Computed values

Compound, Space group, Functional, ΔH_f [eV atom⁻¹]
Zr2Rh2Ga, Immm, r2SCAN, -0.81
Ca4MgIn3, "R-3m, No. 166", r2SCAN, -0.48